First-principles data

Cu2 Sc1 in I4/mmm by RPBE + Boltzmann transport with electron-phonon scattering (remark: the same calculation in r2SCAN missed its lab check) => electron-phonon resistivity at 295 K along [100] 11.9 μΩ-cm, electrical resistivity due to phonon scattering at 295 K, current along c 12.8 μΩ-cm, resistivity due to phonon scattering at T = 295 K (1/σ_avg, with σ averaged over directions) 12.2 μΩ-cm, phonon-limited electron mean free path at 295 K, calculated as ρλ divided by the phonon-limited resistivity 11.6 nm
amorphous-phase HfO₂, reaction Hf-O + NH3 → Hf-NH2 + H-O of one molecule with one Hf-O bond, single typical site: bond length 2.04 Å, Hf under attack with 6 O neighbors, departing O with 3 Hf neighbors and angles to the bond of 103° and 140° by rev-vdW-DF2 on r2SCAN+rVV10 geometries (remark: not checked against measurements; a learned potential made the glass; other bonds change too; the search is unsure in glasses with a metal; counted from a lower form of the glass) => pre-reaction complex (PRC) formation energy from the free gas molecule and the empty glass host 0.46 eV
SiH₃⁻ + SiF₃ fragmentation channel in DEA to gaseous Si(SiH₃)F₃ by CCSD(T)//ωB97X-D3(BJ) (remark: not checked against measurements) => E_th (thermochemical, 0 K) 2.18 eV
C54 TiSi2(001) / 7.7 C atoms per nm² / bcc Mo(110) junction, stack given bottom-up, 4 surface cells matched to 11, strains of up to 2%, close-packed rows twisted 13° from one crystal to the next, shortest axis a, longest axis c by DFT-r2SCAN (remark: an idealized interface; a lower structure may exist) => net Bader charge per unit area of the C -11.6 e/nm²